At the rev-vdW-DF2 level, gamma-GeTe (space group Pnma) shows an E − E_rocksalt of -2.28 meV atom⁻¹.

At the PBE level, delta′-niobium nitride (space group P6_3/mmc) (remark: doubtful: it includes the strain energy of another functional's geometry) shows an E − E_rocksalt of -155.2 meV atom⁻¹.

At the PET-OMAD-S (machine-learned potential) level, orthorhombic germanium monosulfide (remark: doubtful: it includes the strain energy of another functional's geometry) shows an E − E_rocksalt of -31.64 meV atom⁻¹.

At the LDA level, sodalite-type magnesium oxide shows an E − E_rocksalt of 232.7 meV atom⁻¹.